DFT results

When ZrNbPd12Sb2 [No. 139] (-0.8% axial strain in the [100] direction) is calculated with DFT-HSE06, the calculated band gap Eg is 0.00 eV.

When Mn2B [No. 70] (+2.4% shear, axes [001] and [100]) is calculated with DFT-PBEsol, the calculated band gap Eg is 0.00 eV. In experiments on unstrained Mn2B (phase not stated), the band gap is 0 eV (a metal, no gap).

We ran DFT-HSE06 on Sr5Bi2OSe [No. 123] and found that its calculated band gap Eg is 1.45 eV.

We ran r2SCAN0 on FrLiHgSe2 [No. 119] and found that its calculated band gap Eg is 2.44 eV.